Calculated properties

crystal & theory & minimum distance across the interface d_min [Å] & interface dipole barrier [eV] \\
\hline
Fm-3m Au(111) on R-3m RbLaS2(0001) & r2SCAN+rVV10 & 3.41 & 2.80 \\